First-principles data

Within HSE06@PBE, trigonal MgCd<sub>3</sub>Zn<sub>2</sub>S<sub>6</sub> in P3m1 (under uniaxial strain of -0.75% in the [1-100] direction) is found to have a calculated direct band gap of 2.251 eV.
AlSb in F-43m was studied in PBE0, where its calculated direct band gap equals 2.971 eV. In the lab, it shows a smallest direct gap of 2.27 eV (300 K).